First-principles data

## PtHgSi (No. 216)
rVV10 results
calculated energy band gap: 0.00 eV

## Cd2PbO4 (No. 55)
TPSS results
calculated energy band gap: 0.00 eV
experimental value: Cd2PbO4 (amorphous): optical gap 1.8 eV

## RuIn3 (No. 136), +3% uniaxial strain along [001], other dimensions held
HSE06@PBE results
calculated energy band gap: 0.67 eV

## CaHfO2F2 (No. 160)
WC results
calculated energy band gap: 4.54 eV

## Ga2Al2SnO8 (No. 12), +3% uniaxial strain along [001]
PBE results
calculated energy band gap: 2.33 eV

## HfSSe (No. 10)
HSE06@PBE results
calculated energy band gap: 1.17 eV

## BaSrTa2O6 (No. 38), at 16 GPa
PBEsol results
calculated energy band gap: 0.00 eV

## CsKMoF6 (No. 216), +2.4% uniaxial strain along [111]
PBE results
calculated energy band gap: 0.00 eV

## In4PAsSb2 (No. 156), -1.5% biaxial strain in the (0001) plane
HSE06 results
calculated energy band gap: 0.00 eV

## In2GaAlO6 (No. 187)
HSE06@PBE results
calculated energy band gap: 3.46 eV

## PI3 (R-3), at 2 GPa
HSE06 results
calculated energy band gap: 2.48 eV

## Cd2BiBr (No. 156)
HSEsol results
calculated energy band gap: 0.00 eV

## BaGa2Al2 (No. 12)
r²SCAN+rVV10 results
calculated energy band gap: 0.00 eV

## AlB5As6 (No. 187)
HSE06 results
calculated energy band gap: 0.83 eV

## Sn2Si3GeN8 (No. 6)
HSE03 results
calculated energy band gap: 3.18 eV

## WSiO4 (No. 216)
PBE results
calculated energy band gap: 0.00 eV

## SnGeSi8C10 (No. 6), +3.6% shear strain between [001] and [010]
GLLB-SC results
calculated energy band gap: 1.97 eV

## NiAs-type NbS
r²SCAN results
calculated energy band gap: 0.00 eV

## LuAgSe2 (No. 19)
PBEsol results
calculated energy band gap: 0.99 eV

## Sr2ZrPbO6 (P4mm)
PBE results
calculated energy band gap: 1.04 eV

## Sc2Sb2S3Te3, sheet
HSEsol results
calculated energy band gap: 1.29 eV

## Sc4In3N7 (No. 12), +2% uniaxial strain along [010], other dimensions held
PBE results
calculated energy band gap: 1.43 eV

## α-PbO2 (Pbcn), +1% biaxial strain in the (100) plane
HSE06 results
remark: doubtful: the step to a band edge, which was taken from another method's bands, may not hold here
calculated energy band gap: 0.00 eV
experimental value: unstrained PbO2 (β, P42/mnm): optical gap 1.7 eV

## Li2InPb (Fm-3m)
AM05 results
calculated energy band gap: 0.00 eV

## HfTiVN3 (I4mm)
AM05 results
calculated energy band gap: 0.00 eV

## B1 ZnO, -2% biaxial strain in the (110) plane
HSE06@PBE results
calculated energy band gap: 2.49 eV
experimental value: unstrained ZnO (phase not stated): band gap 3.37 eV (direct, bulk, approximate)

## CsLiS (No. 194)
r²SCANh results
calculated energy band gap: 3.48 eV

## TaNbW2Se8 (P-6m2), -1.5% uniaxial strain along [11-20]
GFN1-xTB (tight binding) results
calculated energy band gap: 0.00 eV

## CdCoF4 (P4/mmm)
PBE results
calculated energy band gap: 1.54 eV

## SiCO4 (No. 65)
LDA results
calculated energy band gap: 1.84 eV

## PbPd3Se4 (No. 47)
PBEsol results
calculated energy band gap: 0.00 eV

## CsH2PO4 (No. 11), +1.12% shear strain between [001] and [010]
LDA results
calculated energy band gap: 5.15 eV